With r2SCAN+U+rVV10, we obtain for Mn3Cl7F (space group Cm) an average atomic basin volume of manganese from Bader analysis of 10.0 Å³, an average atomic basin volume of chlorine from Bader analysis of 27.6 Å³ and an average atomic basin volume of fluorine from Bader analysis of 16.0 Å³.
Calculations on intermetallic AgZn2Al6 (space group C2/c) with DFT (r2SCAN) yield an average atomic basin volume of silver from Bader analysis of 23.6 Å³, an average atomic basin volume of zinc from Bader analysis of 17.4 Å³ and an average atomic basin volume of aluminum from Bader analysis of 14.7 Å³.
Calculations on LaPd2Al10 (space group Fmmm) with DFT (r2SCAN) yield an average atomic basin volume of lanthanum from Bader analysis of 22.1 Å³, an average atomic basin volume of palladium from Bader analysis of 24.4 Å³ and an average atomic basin volume of aluminum from Bader analysis of 15.2 Å³.
Calculations on CuMoF6 (copper molybdenum fluoride) (space group P-1) with r2SCAN+U yield an average atomic basin volume of copper from Bader analysis of 8.9 Å³, an average atomic basin volume of molybdenum from Bader analysis of 10.4 Å³ and an average atomic basin volume of fluorine from Bader analysis of 14.0 Å³.
With DFT (r2SCAN), we obtain for intermetallic Zn3Ga2Al (space group P6_3/mmc) an average atomic basin volume of zinc from Bader analysis of 15.4 Å³, an average atomic basin volume of gallium from Bader analysis of 16.6 Å³ and an average atomic basin volume of aluminum from Bader analysis of 14.9 Å³.
With r2SCAN+rVV10, we obtain for Ba2FeSbSe5 (space group Pnma) an average atomic basin volume of barium from Bader analysis of 27.5 Å³, an average atomic basin volume of iron from Bader analysis of 12.7 Å³, an average atomic basin volume of antimony from Bader analysis of 24.4 Å³ and an average atomic basin volume of selenium from Bader analysis of 34.7 Å³.
With DFT (r2SCAN), we obtain for RbAmO2 (rubidium americium oxide) (space group P6_3/mmc) an average atomic basin volume of rubidium from Bader analysis of 24.2 Å³, an average atomic basin volume of americium from Bader analysis of 18.5 Å³ and an average atomic basin volume of oxygen from Bader analysis of 15.4 Å³.
With DFT (r2SCAN), we obtain for LiUN2 (lithium uranium nitride) (space group I4_1/amd) an average atomic basin volume of lithium from Bader analysis of 3.6 Å³, an average atomic basin volume of uranium from Bader analysis of 16.5 Å³ and an average atomic basin volume of nitrogen from Bader analysis of 16.7 Å³.
With DFT (r2SCAN), we obtain for MgIn2S4 (space group P4122) an average atomic basin volume of magnesium from Bader analysis of 5.7 Å³, an average atomic basin volume of indium from Bader analysis of 17.2 Å³ and an average atomic basin volume of sulfur from Bader analysis of 29.0 Å³.
With DFT (r2SCAN), we obtain for Sc2CuGa3 (space group Fmmm) an average atomic basin volume of scandium from Bader analysis of 11.7 Å³, an average atomic basin volume of copper from Bader analysis of 17.6 Å³ and an average atomic basin volume of gallium from Bader analysis of 20.4 Å³.
Calculations on Y5Co2Te2 (yttrium cobalt telluride) (space group Cmcm) with r2SCAN+rVV10 yield an average atomic basin volume of yttrium from Bader analysis of 19.4 Å³, an average atomic basin volume of cobalt from Bader analysis of 24.4 Å³ and an average atomic basin volume of tellurium from Bader analysis of 39.1 Å³.
With r2SCAN+U+rVV10, we obtain for KCuMgCl5 (potassium copper magnesium chloride) (space group C2/c) an average atomic basin volume of potassium from Bader analysis of 20.7 Å³, an average atomic basin volume of copper from Bader analysis of 13.5 Å³, an average atomic basin volume of magnesium from Bader analysis of 5.5 Å³ and an average atomic basin volume of chlorine from Bader analysis of 31.1 Å³.
Calculations on Ta3CrGa2C2 (tantalum chromium gallium carbide) (space group P3m1) with DFT (r2SCAN) yield an average atomic basin volume of tantalum from Bader analysis of 13.7 Å³, an average atomic basin volume of chromium from Bader analysis of 10.0 Å³, an average atomic basin volume of gallium from Bader analysis of 18.4 Å³ and an average atomic basin volume of carbon from Bader analysis of 10.8 Å³.
Calculations on Zn4(P2Se6)3 (space group C2/m) with r2SCAN+rVV10 yield an average atomic basin volume of zinc from Bader analysis of 14.4 Å³, an average atomic basin volume of phosphorus from Bader analysis of 15.0 Å³ and an average atomic basin volume of selenium from Bader analysis of 31.6 Å³.
Calculations on Ce(IO3)2F2 (space group Pna21) with DFT (r2SCAN) yield an average atomic basin volume of cerium from Bader analysis of 14.5 Å³, an average atomic basin volume of iodine from Bader analysis of 17.5 Å³, an average atomic basin volume of oxygen from Bader analysis of 15.0 Å³ and an average atomic basin volume of fluorine from Bader analysis of 13.9 Å³.
With DFT (r2SCAN), we obtain for La4Pd9Al24 (space group P-1) an average atomic basin volume of lanthanum from Bader analysis of 21.7 Å³, an average atomic basin volume of palladium from Bader analysis of 31.8 Å³ and an average atomic basin volume of aluminum from Bader analysis of 11.8 Å³.
With DFT (r2SCAN), we obtain for intermetallic La5MgAl3 (space group P6_3/mcm) an average atomic basin volume of magnesium from Bader analysis of 19.9 Å³, an average atomic basin volume of lanthanum from Bader analysis of 27.7 Å³ and an average atomic basin volume of aluminum from Bader analysis of 36.1 Å³.
Calculations on ScNi3C (scandium nickel carbide) (space group Pm-3m) with DFT (r2SCAN) yield an average atomic basin volume of scandium from Bader analysis of 10.1 Å³, an average atomic basin volume of nickel from Bader analysis of 12.7 Å³ and an average atomic basin volume of carbon from Bader analysis of 8.6 Å³.
Calculations on Ca3Ag3AsP2 (space group P-62m) with DFT (r2SCAN) yield an average atomic basin volume of calcium from Bader analysis of 13.5 Å³, an average atomic basin volume of silver from Bader analysis of 21.1 Å³, an average atomic basin volume of arsenic from Bader analysis of 24.9 Å³ and an average atomic basin volume of phosphorus from Bader analysis of 27.5 Å³.
With r2SCAN+rVV10, we obtain for Ba3Po2Se (space group P-3m1) an average atomic basin volume of barium from Bader analysis of 29.9 Å³, an average atomic basin volume of polonium from Bader analysis of 58.6 Å³ and an average atomic basin volume of selenium from Bader analysis of 46.2 Å³.
With DFT (r2SCAN), we obtain for Sr2ScTaS6 (strontium scandium tantalum sulfide) (space group P2_1/c) an average atomic basin volume of strontium from Bader analysis of 18.4 Å³, an average atomic basin volume of scandium from Bader analysis of 10.1 Å³, an average atomic basin volume of tantalum from Bader analysis of 11.9 Å³ and an average atomic basin volume of sulfur from Bader analysis of 28.0 Å³.
With r2SCAN+rVV10, we obtain for C12H8Ca2O6 (space group P21/c) an average atomic basin volume of calcium from Bader analysis of 11.6 Å³, an average atomic basin volume of hydrogen from Bader analysis of 5.5 Å³, an average atomic basin volume of carbon from Bader analysis of 9.9 Å³ and an average atomic basin volume of oxygen from Bader analysis of 15.0 Å³.
With r2SCAN+rVV10, we obtain for MnSn2Te3 (manganese tin telluride) (space group Pnma) an average atomic basin volume of manganese from Bader analysis of 15.6 Å³, an average atomic basin volume of tin from Bader analysis of 28.4 Å³ and an average atomic basin volume of tellurium from Bader analysis of 39.8 Å³.
With DFT (r2SCAN), we obtain for CeTh3N4 (cerium thorium nitride) (space group Cmmm) an average atomic basin volume of cerium from Bader analysis of 19.0 Å³, an average atomic basin volume of thorium from Bader analysis of 20.2 Å³ and an average atomic basin volume of nitrogen from Bader analysis of 14.4 Å³.
Calculations on LaNi2B2C (space group I4/mmm) with DFT (r2SCAN) yield an average atomic basin volume of lanthanum from Bader analysis of 18.2 Å³, an average atomic basin volume of nickel from Bader analysis of 12.1 Å³, an average atomic basin volume of boron from Bader analysis of 6.8 Å³ and an average atomic basin volume of carbon from Bader analysis of 13.8 Å³.
Calculations on Ba2Cu2FeO6 (barium copper iron oxide) (space group C2/m) with r2SCAN+U yield an average atomic basin volume of barium from Bader analysis of 22.5 Å³, an average atomic basin volume of copper from Bader analysis of 11.2 Å³, an average atomic basin volume of iron from Bader analysis of 7.1 Å³ and an average atomic basin volume of oxygen from Bader analysis of 13.1 Å³.
With r2SCAN+rVV10, we obtain for Rb3K2CuSb2 (rubidium potassium copper antimonide) (space group R-3m) an average atomic basin volume of rubidium from Bader analysis of 31.5 Å³, an average atomic basin volume of potassium from Bader analysis of 24.1 Å³, an average atomic basin volume of copper from Bader analysis of 26.2 Å³ and an average atomic basin volume of antimony from Bader analysis of 62.2 Å³.
With r2SCAN+rVV10, we obtain for KCdPdCl6 (potassium cadmium palladium chloride) (space group C2) an average atomic basin volume of potassium from Bader analysis of 21.6 Å³, an average atomic basin volume of cadmium from Bader analysis of 16.0 Å³, an average atomic basin volume of palladium from Bader analysis of 14.0 Å³ and an average atomic basin volume of chlorine from Bader analysis of 31.4 Å³.
With DFT (r2SCAN), we obtain for Bi2O2Se (space group I4/mmm) an average atomic basin volume of bismuth from Bader analysis of 18.9 Å³, an average atomic basin volume of oxygen from Bader analysis of 12.4 Å³ and an average atomic basin volume of selenium from Bader analysis of 30.4 Å³.
Calculations on C13H18F3NO4 (space group P2_1) with r2SCAN+rVV10 yield an average atomic basin volume of carbon from Bader analysis of 7.4 Å³, an average atomic basin volume of hydrogen from Bader analysis of 6.1 Å³, an average atomic basin volume of oxygen from Bader analysis of 15.3 Å³, an average atomic basin volume of nitrogen from Bader analysis of 10.4 Å³ and an average atomic basin volume of fluorine from Bader analysis of 14.8 Å³.
Calculations on K4PH (space group C2/c) with r2SCAN+rVV10 yield an average atomic basin volume of potassium from Bader analysis of 28.8 Å³, an average atomic basin volume of phosphorus from Bader analysis of 65.8 Å³ and an average atomic basin volume of hydrogen from Bader analysis of 26.8 Å³.
Calculations on intermetallic TiIrCu (space group Cmcm) with DFT (r2SCAN) yield an average atomic basin volume of titanium from Bader analysis of 9.6 Å³, an average atomic basin volume of iridium from Bader analysis of 21.6 Å³ and an average atomic basin volume of copper from Bader analysis of 12.2 Å³.